Calculated properties

At the PBEsol level, ScGa2Al3N6 [C2/m, #12] shows a static dielectric constant of 32.7.

According to PW91, a thin film exposing the (100) face of Pt2GeSi (about 8 Å thick ({110} on the underlying tetragonal axes), with Ta for the outermost Ge) has a work function of 4.74 eV.

According to SevenNet-0 (machine-learned potential), Ca8BiSb3O2 [Amm2, #38] has a bulk modulus of 45 GPa.

At the HSE06 level, substitutional Br on the Se site in a sheet of Sb2SeTe2 (under +0.75% of biaxial strain in its plane, 25% Br) (remark: doubtful) shows a work function of 4.51 eV.

At the PBE level, Al3P2As [Imm2, #44] shows a lattice constant a of 3.945 Å, a lattice constant b of 11.83 Å, a lattice constant c of 5.578 Å, a density of 2.777 g/cm³, a mean distance to the nearest neighbour of 2.398 Å and a shortest distance between two atoms of 2.385 Å.

At the PBE level, a neutral Li monovacancy (next to 4 Ga and 4 Li) in Li2RhGa [F-43m, #216] (32-atom cell) shows a density of states within about 0.4 eV of the Fermi level of 0.332 states/eV per atom.

At the rev-vdW-DF2 level, a sheet of PtP2SnSe6 [C2] (1 layer) shows a formation energy of -0.08 eV per atom.

According to PBEsol, palladium monosilicide (0 0 1) [P4/nmm, #129] (15.1 Å film) (remark: doubtful) has a density of states within about 0.2 eV of the Fermi level of 0.219 states/eV per atom.